First-principles data

When monoclinic N2 O1 Si1 Ti1 (Cm) is calculated with PBE, the average electron effective mass is 1.84 m₀. We ran PBEsol on rhombohedral Ba2 O16 Zr7 (R-3) and found that its a is 6.455 Å and its cell length c is 27.10 Å.